Calculated properties

Crystal	Symmetry	System	Theory	Remark	Result
amorphous Si28B24N54C8H10 cell representing SiBCN with 8 at.% H	-	reaction Si-N + CH3OH → Si-OCH3 + H-N of one molecule with one Si-N bond, avg. over 3 typical bond sites	PBE0-D3(BJ) on r²SCAN+rVV10 geometries	the same calculation in r2SCAN+rVV10 missed its lab check on reaction energies; the glass is a bond-switching model; this glass's gap and easiest reactions may be those of defects; many such bonds gave no path; at some sites the attacked bond doesn't fully break	reaction energy relative to the gas-phase molecule and the pristine glass (negative = exothermic) 1.52 eV
amorphous In-Ga-Zn-O (In:Ga:Zn = 1:3:6)	-	O atom (bonded to 1 In, 1 Ga and 2 Zn; 3.74 Å from the defect) at interstitial H (charge -1; as a hydroxyl; nearest metals Zn at 2.6 Å, Zn at 2.7 Å, Zn at 2.9 Å, Ga at 3.0 Å and In at 3.2 Å)	LAK on r²SCAN geometries	such values missed their lab check; a learned potential made the glass; it may ionize in a larger cell; metals trap two of the electrons, and in HSE06 such forms are almost never as stable as charge +1	¹⁷O quadrupole coupling constant (C_Q) 2.21 MHz
a-InZnO (In:Zn = 5:1)	-	O atom (bonded to 3 In; 2.89 Å from the defect) at an O vacancy holding two H (charge 0; as two H on metals; the missing O was bonded to 3 In; nearest metals In at 1.8 Å, In at 2.2 Å, In at 2.3 Å, In at 3.1 Å and In at 3.3 Å)	r²SCAN	not checked against measurements; a learned potential made the glass; includes a lasting rearrangement of the glass; with the core hole its sign may differ	O 1s binding energy shift in the initial-state approximation, relative to the O mean in the pristine film -0.12 eV; defect-induced initial-state shift in the O 1s binding energy of the same atom 0.01 eV
monoclinic zirconium oxide	-	vanadium substitutional on zirconium, net magnetization 0 μB (q = +1), 1 μB (q = 0)	DD-r²SCAN	such barriers missed their lab check, and real ones can be far lower	Marcus activation energy for electron capture by the defect in charge state +1 1.66 eV
Ir(111), with a quarter layer of O in fcc hollows (2×2)	-	F atom (bonded to C; one of 6 alike) of intact adsorbed hexafluoroacetylacetone (enol), coverage 0.98 per nm²	r²SCAN ΔSCF on r²SCAN+rVV10 geometries	not checked against measurements; a bond of the surface opens	core-level F 1s binding-energy shift (relative to F bonded to C in gaseous Hhfac, a mean over 6 such atoms, after adding the adsorbate-free surface's work function) -1.95 eV; initial-state part of the F 1s shift (relative to F bonded to C in gaseous Hhfac, a mean over 6 such atoms, after adding the adsorbate-free surface's work function) 0.19 eV; final-state (screening) part of the F 1s shift (relative to F bonded to C in gaseous Hhfac, a mean over 6 such atoms, after adding the adsorbate-free surface's work function) -2.14 eV
Mn substituting for Ti at the (101) twin boundary in C54 TiSi2	-	one solute atom per 0.80 nm², with a the shortest axis and c the longest	r²SCAN	not checked against measurements	segregation energy at the most stable site, relative to a substitutional site in bulk TiSi2 (negative = favorable segregation) -0.06 eV
beta-gallia	-	Sn_Ga–V_O center, on an Ga site with 6 O neighbours (mean 2.00 Å) and an O site with 4 Ga neighbours (mean 2.01 Å), total moment 1 μB at q = +2 and 0 μB at q = +1, metastable geometry at q = +2 and +1	HISS + one-dimensional multiphonon theory with HSE06 coupling	one charge is never the lowest (negative U); the pair isn't bound at some charges; such values missed their lab check badly, and real capture can be far faster	direct multiphonon electron capture cross-section at room temperature, charge state +2 3e-14 cm²
clean InSb(110) surface	-	reaction Zn(CH3)2(g) → ZnCH3* + CH3* (dissociative adsorption; ZnCH3 goes to the Sb atom and CH3 to the In atom) at two bonded surface atoms (bare In and bare Sb), 1.80 nm² surface cell	ωB97M-V//r²SCAN+rVV10	r2SCAN+rVV10 missed its lab check on barriers; a lower path may exist	surface reaction barrier from the adsorbed reactant, E_act 0.62 eV; transition-state energy relative to the separated reactants -0.17 eV; reverse barrier 0.82 eV; energetic span of the reaction path (largest rise from any state to a later one) 0.62 eV
aqueous Si(OSiH3)2(O⁻)-OSiH3	-	before any attack on the bond shown by the dash	ωB97M-V/SMD//B3LYP-D4	continuum solvation is poor at so high a charge	Wiberg bond index of the Si–O bond to the leaving group 0.65; net atomic charge of the silicon centre from intrinsic atomic orbitals 1.85 e; IAO partial charge of the leaving oxygen atom -1.03 e; orbital energy of the HOMO -9.798 eV; E_LUMO (possibly a diffuse state) 0.889 eV
reaction SiH2I2* → SiHI2* + H* on Ru/Si-terminated CsCl-type RuSi(110) precovered with 7.2 Cl per nm²	-	surface cell area 0.97 nm²	harmonic transition-state theory on optB88-vdW//rev-vdW-DF2	the same calculation in rev-vdW-DF2 missed its lab check on clean surfaces' barriers; the layer rearranges into a higher form than its reference, and a lower one may exist; an adsorbed state may be short-lived; the surface itself rearranges	log₁₀ of the forward rate constant k_f (s⁻¹) at 200 °C 1.8; log₁₀ of the forward rate constant k_f (s⁻¹) at 300 °C 3.7; log₁₀ of the forward rate constant k_f (s⁻¹) at 400 °C 5.1
(111) face of bare nickel	-	ordered monolayer of the thiol C10H5F17S (R-SH → RS* + ½ H2, R = 1H,1H,2H,2H-perfluorodecyl), packing density 3.21 molecules/nm², 1 per supercell	optB88-vdW on rev-vdW-DF2 geometries	not checked against measurements; uncertain by about 0.2 μB	ΔM_spin of the FM slab upon adsorption -0.6 μB per molecule
HfSiO4	I41/amd	B on Si's site next to Si on Hf's site, charge -2, spin 1/2, about Cs symmetry, nucleus: O with 1 Si at 1.60 Å and 1 Hf at 2.17 Å, 2.28 Å from the atom with the most spin	DD-PBE0 on HSE06 geometries	-	isotropic ¹⁷O HFCC -116 MHz; anisotropic part b of the ¹⁷O hyperfine interaction (A∥ = a_iso + 2b) -8.27 MHz; ¹⁷O quadrupole coupling constant 2.89 MHz; local spin population from Voronoi analysis 0.070 electrons
ZnEt2 adsorbed on bare diamond(100), with symmetric dimers (2×1)	-	molecularly adsorbed at 0.99 per nm²	r²SCAN+rVV10	this method missed its lab check; a lower magnetic state wasn't used; at best metastable, as a reacted form is lower in r2SCAN+rVV10	E_slab+ads − E_slab − E_ads,free -1.32 eV
cyclic C(CH3)(SiI3)CHCHCHCH adsorbed on the Si-terminated HfSi(210) surface (lattice parameters b < c < a)	-	-	optB88-vdW//rev-vdW-DF2	the same calculation in rev-vdW-DF2 missed its lab check on binding energies; an adsorbate has partly split; some starts fell apart, so it may be short-lived	harmonic Gibbs free energy of adsorption at 10 Pa and 200 °C -1.00 eV; harmonic Gibbs free energy of adsorption at 10 Pa and 300 °C -0.70 eV; harmonic Gibbs free energy of adsorption at 10 Pa and 400 °C -0.40 eV
clean (0001) surface of ruthenium	-	Cl atom (in Cl3Si; bonded to Si) of the adsorbed product of the step SiCl4 → SiCl3* + Cl*, adsorbate coverage of 0.99 per nm²	PBEsol ΔSCF on r²SCAN+rVV10 geometries	not checked against measurements; the product may have lower forms	Cl 2p3/2 binding energy shift relative to Cl bonded to Si in gas-phase SiCl4 (work function of the adsorbate-free surface added) -2.42 eV
diamond cubic elemental silicon	-	Bi_Si–V_Si center, ground-state configuration in each charge state	r²SCAN	the spin is unsure	ε(0/-1) − E_v 0.56 eV; pressure coefficient of ε(0/-1) − E_V -17 meV/GPa; pressure coefficient of E_C − ε(0/-1) 0 meV/GPa
H interstitial in amorphous In-W-O (In:W = 14:1)	-	mean of the samples	HSE06 (relaxed in HSE06)	a learned potential made the glass; not checked against measurements; the RPA puts such levels lower in energy; single trapped electrons weren't searched, and may be lower in hybrids	(+1/-1) transition level below the conduction band minimum (most stable site for each charge state, hydride only for charge -1) -1.15 eV
a-InGaZnO4 surface at a coverage of 6.9 OH/nm²	-	band of the O-H stretch of weakly hydrogen-bonded OH bonded to Ga and In (one mode per cell) at the reacting site after the step O-H* + O-Si(SiCl3)Cl2* → (O)2Si(SiCl3)Cl* + HCl (earlier: Si2Cl6 binds at O-H and loses Cl as HCl; SiCl3 = trichlorosilyl), cell area 1.2 nm²	r²SCAN+rVV10	not checked against measurements; one small patch, and a learned potential made the glass; the product may have lower forms	out-of-plane IR intensity per cell 23 km/mol
amorphous In-Ga-Zn-O (In:Ga:Zn = 1:1:4)	-	O atom (bonded to 4 Zn; 3.81 Å from the defect) at interstitial H (charge -1; as H on metal; nearest metals Zn at 1.6 Å, Zn at 1.8 Å, Zn at 2.7 Å, Zn at 3.0 Å and Ga at 3.1 Å)	HSE06 on r²SCAN geometries	such values missed their lab check; a learned potential made the glass; usually not the lowest form at this charge	¹⁷O quadrupole coupling constant (C_Q) 1.92 MHz
alpha-gallium mononitride	-	Ir_Ga defect, charge -1, spin 3/2, about C3v symmetry, nucleus: N with 3 Ga at 1.90 to 1.91 Å and 1 Ir at 2.14 Å, 2.14 Å from the atom with the most spin, mean of 3 alike	HSE06	-	a_iso(¹⁴N) 7.61 MHz; dipolar hyperfine coupling T of ¹⁴N (A∥ = A_iso + 2T) 1.32 MHz; ¹⁴N quadrupole coupling constant e²qQ/h 0.13 MHz; asymmetry parameter η 0.21; local spin population from Voronoi analysis 0.166 electrons; s-projected spin magnetization within the atom's PAW sphere 0.009 electrons
C on O's site with added H near the interface of amorphous Al2O3 on amorphous InGa3Zn2O8	-	1.0 Å into the amorphous InGa3Zn2O8 from interface 1	r²SCAN	one site in one model; not checked against measurements	E_b(H) at constant q = -1 (vs. free H atom, E_b > 0 means bound) 4.24 eV
Si-O bond cleavage of cluster Si(C6H5)(OH)2-OSiH3 (modelling a low-k film or a silane monolayer) by aqueous H3PO4	-	3 additional explicit water molecules, 1 M etchant, associative pathway, not the lowest path found	PBE0-D3(BJ)/SMD//B3LYP-D4	this method missed its lab check	ΔG‡ at 25 °C (maximum rise in G from the reactants or any prior minimum) 77.4 kJ/mol
prereaction complex for the ligand exchange WH(O)Cl3(g) + AlH3(g) → WH2(O)Cl2(g) + AlH2Cl(g)	-	singlet spin state	PBE0-D3(BJ)//ωB97X-D3(BJ)	not checked against measurements	relative enthalpy ΔH at 298 K (isolated reactants taken as zero) -114.1 kJ/mol
SiI2CH3 on (010)-oriented ScSi with a mixed Sc/Si terminating layer (crystal axes chosen so that c < a < b)	-	-	r²SCAN+rVV10//rev-vdW-DF2	the same calculation in rev-vdW-DF2 missed its lab check; some starts fell apart, so it may be short-lived	reaction energy of formation from gaseous CH4, SiH4, HI and H2 -3.72 eV